[G0W0@HSE06] CuCdO2 (C2/m), start: HSE06: band gap by G0W0 from HSE06 = 2.31 eV, least direct gap within one spin by G0W0 from HSE06 = 2.36 eV, splitting of the conduction edge between the spins by G0W0 from HSE06 = 0.00 eV, splitting of the valence edge between the spins by G0W0 from HSE06 = 0.00 eV
[G0W0@HSE06] Ni6MnFe2Si3O16 (R3m), start: HSE06: band gap by G0W0 from HSE06 = 3.32 eV, least direct gap within one spin by G0W0 from HSE06 = 4.18 eV, splitting of the conduction edge between the spins by G0W0 from HSE06 = 0.81 eV, splitting of the valence edge between the spins by G0W0 from HSE06 = 0.90 eV
[G0W0@HSE06] CuMo2F8 (P2/m), start: HSE06: band gap by G0W0 from HSE06 = 4.68 eV, least direct gap within one spin by G0W0 from HSE06 = 4.80 eV, splitting of the conduction edge between the spins by G0W0 from HSE06 = 1.04 eV, splitting of the valence edge between the spins by G0W0 from HSE06 = 2.73 eV
[G0W0@HSE06] Mg3Ni3Fe2O9 (P31m), start: HSE06: band gap by G0W0 from HSE06 = 4.11 eV, least direct gap within one spin by G0W0 from HSE06 = 4.12 eV, splitting of the conduction edge between the spins by G0W0 from HSE06 = 1.97 eV, splitting of the valence edge between the spins by G0W0 from HSE06 = 0.06 eV